With r²SCAN, we obtain for RbNa(SH)₂ (space group I4/m, #87) a number of electrons in occupied 4p states per Rb atom of 6.0, a Rb 4p-band center vs. VBM (occupied states) of -9.87 eV, a number of electrons in occupied 1s states per H atom of 0.7, a H 1s-band center vs. VBM (occupied states) of -6.28 eV, a number of electrons in occupied 3p states per S atom of 5.0 and a S 3p-band center vs. VBM (occupied states) of -1.24 eV. With r²SCAN+U, we obtain for Tl₂U₃NpO₁₂ (space group R3̄m, #166) a number of electrons in occupied 2p states per O atom of 4.5 and an O 2p-band center vs. VBM (occupied states) of -2.83 eV. With r²SCAN, we obtain for Rh₂InSi (space group Pmmn, #59) a number of electrons in occupied 4d states per Rh atom of 8.4, an occupied Rh 4d band center relative to the Fermi level of -2.75 eV, a number of electrons in occupied 5s states per In atom of 1.2, an occupied In 5s band center relative to the Fermi level of -5.54 eV, a number of electrons in occupied 5p states per In atom of 1.9 and an occupied In 5p band center relative to the Fermi level of -3.14 eV. Calculations on Ba₄Cu₂Sc₂O₉ (space group Fmmm, #69) with r²SCAN+U yield a number of electrons in occupied 5p states per Ba atom of 5.9, a Ba 5p-band center vs. VBM (occupied states) of -10.94 eV, a number of electrons in occupied 3d states per Cu atom of 9.3, a Cu 3d-band center vs. VBM (occupied states) of -3.70 eV, a number of electrons in occupied 3d states per Sc atom of 1.3 and a Sc 3d-band center vs. VBM (occupied states) of -2.20 eV. With r²SCAN, we obtain for SrCoRhAs₂ (space group I4̄m2, #119) a number of electrons in occupied 3d states per Co atom of 7.9, an occupied Co 3d band center relative to the Fermi level of -2.26 eV, a number of electrons in occupied 4d states per Rh atom of 8.4, an occupied Rh 4d band center relative to the Fermi level of -3.17 eV, a number of electrons in occupied 4s states per As atom of 1.7 and an occupied As 4s band center relative to the Fermi level of -11.88 eV. Calculations on GaGeMoO₆ (space group P4₂nm, #102) with r²SCAN+U yield a number of electrons in occupied 4p states per Ge atom of 0.9, a Ge 4p-band center vs. VBM (occupied states) of -5.11 eV, a number of electrons in occupied 4d states per Mo atom of 3.4, a Mo 4d-band center vs. VBM (occupied states) of -3.79 eV, a number of electrons in occupied 2p states per O atom of 4.9 and an O 2p-band center vs. VBM (occupied states) of -3.09 eV. Calculations on Nb₄Ga₂C (space group Fd3̄m, #227) with r²SCAN yield a number of electrons in occupied 2p states per C atom of 3.2 and an occupied C 2p band center relative to the Fermi level of -3.88 eV. Calculations on Cs₅AgSb₂ (space group R3̄m, #166) with r²SCAN+rVV10 yield a number of electrons in occupied 5p states per Cs atom of 6.0, a Cs 5p-band center vs. VBM (occupied states) of -9.99 eV, a number of electrons in occupied 4d states per Ag atom of 9.9, an Ag 4d-band center vs. VBM (occupied states) of -4.12 eV, a number of electrons in occupied 5s states per Sb atom of 1.8 and a Sb 5s-band center vs. VBM (occupied states) of -7.76 eV. With r²SCAN, we obtain for Ca2Rh2Ga3Sn (space group Cm) a number of electrons in occupied 4d states per Rh atom of 8.6, an occupied Rh 4d band center relative to the Fermi level of -2.45 eV, a number of electrons in occupied 4s states per Ga atom of 1.3, an occupied Ga 4s band center relative to the Fermi level of -6.42 eV, a number of electrons in occupied 4p states per Ga atom of 2.3 and an occupied Ga 4p band center relative to the Fermi level of -2.78 eV. With r²SCAN, we obtain for YbMnIrGe₂ (space group I4̄m2, #119) a number of electrons in occupied 5d states per Ir atom of 8.1, an occupied Ir 5d band center relative to the Fermi level of -3.08 eV, a number of electrons in occupied 4s states per Ge atom of 1.3, an occupied Ge 4s band center relative to the Fermi level of -9.56 eV, a number of electrons in occupied 4p states per Ge atom of 3.0 and an occupied Ge 4p band center relative to the Fermi level of -3.69 eV. Calculations on CaPdGe2 (space group Immm) with r²SCAN yield a number of electrons in occupied 4d states per Pd atom of 9.3, an occupied Pd 4d band center relative to the Fermi level of -3.81 eV, a number of electrons in occupied 4s states per Ge atom of 1.5, an occupied Ge 4s band center relative to the Fermi level of -8.53 eV, a number of electrons in occupied 4p states per Ge atom of 3.0 and an occupied Ge 4p band center relative to the Fermi level of -2.94 eV. Calculations on Ni₁₅SnGe₄ (space group P4/mmm, #123) with r²SCAN yield a number of electrons in occupied 3d states per Ni atom of 8.9, an occupied Ni 3d band center relative to the Fermi level of -1.95 eV, a number of electrons in occupied 5s states per Sn atom of 1.5, an occupied Sn 5s band center relative to the Fermi level of -8.68 eV, a number of electrons in occupied 5p states per Sn atom of 2.9 and an occupied Sn 5p band center relative to the Fermi level of -4.75 eV. Calculations on La2Ni16Ga (space group R3m) with r²SCAN yield a number of electrons in occupied 4s states per Ga atom of 1.3, an occupied Ga 4s band center relative to the Fermi level of -7.65 eV, a number of electrons in occupied 4p states per Ga atom of 2.5 and an occupied Ga 4p band center relative to the Fermi level of -4.52 eV. Calculations on rock-salt TlCl (space group Fm3̄m, #225) with r²SCAN+rVV10 yield a number of electrons in occupied 6s states per Tl atom of 1.9, a Tl 6s-band center vs. VBM (occupied states) of -3.63 eV, a number of electrons in occupied 6p states per Tl atom of 0.7, a number of electrons in occupied 3p states per Cl atom of 5.4 and a Cl 3p-band center vs. VBM (occupied states) of -2.31 eV. With r²SCAN, we obtain for ZrCoSi (space group Pnma, #62) a number of electrons in occupied 4d states per Zr atom of 3.1, an occupied Zr 4d band center relative to the Fermi level of -2.48 eV, a number of electrons in occupied 3d states per Co atom of 7.9, an occupied Co 3d band center relative to the Fermi level of -2.03 eV, a number of electrons in occupied 3p states per Si atom of 3.1 and an occupied Si 3p band center relative to the Fermi level of -3.40 eV. With r²SCAN+rVV10, we obtain for C₁₃H₁₃NO (space group P1̄, #2) a number of electrons in occupied 2p states per N atom of 3.6 and a N 2p-band center vs. VBM (occupied states) of -5.31 eV. Calculations on Ta₃NbCo₂ (space group Fmm2, #42) with r²SCAN yield a number of electrons in occupied 5d states per Ta atom of 4.0, an occupied Ta 5d band center relative to the Fermi level of -2.23 eV, a number of electrons in occupied 4d states per Nb atom of 4.3, an occupied Nb 4d band center relative to the Fermi level of -2.22 eV, a number of electrons in occupied 3d states per Co atom of 7.8 and an occupied Co 3d band center relative to the Fermi level of -2.17 eV. With r²SCAN, we obtain for CsPF₆ (space group R3̄m, #166) a number of electrons in occupied 5p states per Cs atom of 6.0, a Cs 5p-band center vs. VBM (occupied states) of -3.50 eV, a number of electrons in occupied 3p states per P atom of 0.8, a P 3p-band center vs. VBM (occupied states) of -5.21 eV, a number of electrons in occupied 2p states per F atom of 5.6 and a F 2p-band center vs. VBM (occupied states) of -2.11 eV. With r²SCAN, we obtain for TiNb₁₂In₃ (space group Pmmm, #47) a number of electrons in occupied 3d states per Ti atom of 2.7, an occupied Ti 3d band center relative to the Fermi level of -1.24 eV, a number of electrons in occupied 4d states per Nb atom of 4.3, an occupied Nb 4d band center relative to the Fermi level of -1.71 eV, a number of electrons in occupied 5s states per In atom of 1.0 and an occupied In 5s band center relative to the Fermi level of -6.47 eV. With r²SCAN, we obtain for Zr₂TiPd₄As₄ (space group Pm, #6) a number of electrons in occupied 4s states per As atom of 1.6, an occupied As 4s band center relative to the Fermi level of -12.01 eV, a number of electrons in occupied 4p states per As atom of 3.7 and an occupied As 4p band center relative to the Fermi level of -4.07 eV. Calculations on C₁₆H₁₇ClO₄ (space group P1̄, #2) with r²SCAN+rVV10 yield a number of electrons in occupied 2p states per C atom of 2.7, a C 2p-band center vs. VBM (occupied states) of -5.29 eV, a number of electrons in occupied 1s states per H atom of 0.7, a H 1s-band center vs. VBM (occupied states) of -5.76 eV, a number of electrons in occupied 2p states per O atom of 4.2 and an O 2p-band center vs. VBM (occupied states) of -4.63 eV. With r²SCAN+rVV10, we obtain for C24H36N2NiO8 (space group P1) a number of electrons in occupied 2p states per N atom of 3.3, a N 2p-band center vs. VBM (occupied states) of -5.18 eV, a number of electrons in occupied 1s states per H atom of 0.6, a H 1s-band center vs. VBM (occupied states) of -5.87 eV, a number of electrons in occupied 3d states per Ni atom of 8.3 and a Ni 3d-band center vs. VBM (occupied states) of -1.62 eV. With r²SCAN, we obtain for G-phase Nb6Fe16Si7 (space group Fm-3m) a number of electrons in occupied 4d states per Nb atom of 4.3, an occupied Nb 4d band center relative to the Fermi level of -2.29 eV, a number of electrons in occupied 3d states per Fe atom of 6.8, an occupied Fe 3d band center relative to the Fermi level of -2.72 eV, a number of electrons in occupied 3p states per Si atom of 3.2 and an occupied Si 3p band center relative to the Fermi level of -4.37 eV. Calculations on Pd3BBi (space group Pm-3m) with r²SCAN yield a number of electrons in occupied 4d states per Pd atom of 9.2, an occupied Pd 4d band center relative to the Fermi level of -3.08 eV, a number of electrons in occupied 2p states per B atom of 2.4, an occupied B 2p band center relative to the Fermi level of -4.15 eV, a number of electrons in occupied 6s states per Bi atom of 1.9 and an occupied Bi 6s band center relative to the Fermi level of -10.32 eV. With r²SCAN+rVV10, we obtain for Na₂Zn₂(C₂O₄)₃·2H₂O (space group P2₁/c, #14) a number of electrons in occupied 3d states per Zn atom of 10, a Zn 3d-band center vs. VBM (occupied states) of -3.90 eV, a number of electrons in occupied 1s states per H atom of 0.4, a H 1s-band center vs. VBM (occupied states) of -7.49 eV, a number of electrons in occupied 2p states per C atom of 1.9 and a C 2p-band center vs. VBM (occupied states) of -6.47 eV. Calculations on NaTaSeS (space group P6₃mc, #186) with r²SCAN yield a number of electrons in occupied 5d states per Ta atom of 4.0, a Ta 5d-band center vs. VBM (occupied states) of -3.38 eV, a number of electrons in occupied 4p states per Se atom of 4.6, a Se 4p-band center vs. VBM (occupied states) of -4.40 eV, a number of electrons in occupied 3p states per S atom of 4.7 and a S 3p-band center vs. VBM (occupied states) of -4.79 eV. With r²SCAN, we obtain for YGe (space group I41/amd) a number of electrons in occupied 4d states per Y atom of 2.1, an occupied Y 4d band center relative to the Fermi level of -2.18 eV, a number of electrons in occupied 4s states per Ge atom of 1.3, an occupied Ge 4s band center relative to the Fermi level of -8.75 eV, a number of electrons in occupied 4p states per Ge atom of 2.9 and an occupied Ge 4p band center relative to the Fermi level of -2.71 eV. Calculations on CuMo₆Se₆ (space group C2/m, #12) with r²SCAN+rVV10 yield a number of electrons in occupied 3d states per Cu atom of 9.7, an occupied Cu 3d band center relative to the Fermi level of -1.95 eV, a number of electrons in occupied 4d states per Mo atom of 5.1, an occupied Mo 4d band center relative to the Fermi level of -2.33 eV, a number of electrons in occupied 4p states per Se atom of 4.4 and an occupied Se 4p band center relative to the Fermi level of -3.14 eV. Calculations on K₂In₂B₂P₄O₁₆(OH)₂ (space group P1̄, #2) with r²SCAN yield a number of electrons in occupied 3p states per K atom of 6.0, a K 3p-band center vs. VBM (occupied states) of -10.69 eV, a number of electrons in occupied 5s states per In atom of 0.5, an In 5s-band center vs. VBM (occupied states) of -6.08 eV, a number of electrons in occupied 5p states per In atom of 0.8 and an In 5p-band center vs. VBM (occupied states) of -4.38 eV. With r²SCAN, we obtain for Pd₁₁In₅ (space group P2/m, #10) a number of electrons in occupied 4d states per Pd atom of 9.4, an occupied Pd 4d band center relative to the Fermi level of -2.66 eV, a number of electrons in occupied 5s states per In atom of 1.1, an occupied In 5s band center relative to the Fermi level of -6.05 eV, a number of electrons in occupied 5p states per In atom of 1.9 and an occupied In 5p band center relative to the Fermi level of -3.72 eV. With r²SCAN+rVV10, we obtain for BaSrAu (space group I4mm, #107) a number of electrons in occupied 5p states per Ba atom of 6.0, an occupied Ba 5p band center relative to the Fermi level of -14.39 eV, a number of electrons in occupied 5d states per Au atom of 9.8 and an occupied Au 5d band center relative to the Fermi level of -4.64 eV. Calculations on C3H5F6FeN4O3P (space group P-1) with r²SCAN+rVV10 yield a number of electrons in occupied 2p states per O atom of 3.8, an O 2p-band center vs. VBM (occupied states) of -6.27 eV, a number of electrons in occupied 2p states per N atom of 3.0, a N 2p-band center vs. VBM (occupied states) of -5.82 eV, a number of electrons in occupied 1s states per H atom of 0.7 and a H 1s-band center vs. VBM (occupied states) of -4.45 eV.